According to DFT (r2SCAN), TaY on an amorphous HfO₂ substrate (remark: a learned potential made the glass) has a workfunction of the detached gate metal of 3.03 eV and a W_sep (unrelaxed) of 3.42 J m⁻².